FeMnOs3 in Cmcm was studied in r2SCAN meta-GGA, where its density ρ equals 17.07 g cm⁻³, its energy relative to competing phases equals 61 meV per atom, its E_coh equals 6.43 eV/atom and its total DOS at the Fermi energy equals 0.63 per eV per atom.

Within r2SCAN meta-GGA, As10Cs2Na2P2PbSi11 in Pm is found to have a density ρ of 3.48 g cm⁻³, an energy relative to competing phases of 46 meV per atom and an E_coh of 3.60 eV/atom.